With PBEsol+DMFT, we obtain for OsPdBi (space group F-43m) a maximum long-time d-shell magnetic moment in the paramagnetic phase of 0.016 Bohr magnetons, a largest instantaneous d-shell moment m_inst of 0.691 Bohr magnetons and a quasiparticle mass enhancement factor m*/m_b of 1.006.

With PBEsol+DMFT, we obtain for LuNi4In (space group F-43m) a maximum long-time d-shell magnetic moment in the paramagnetic phase of 0.099 Bohr magnetons, a largest instantaneous d-shell moment m_inst of 1.015 Bohr magnetons and a quasiparticle mass enhancement factor m*/m_b of 1.500.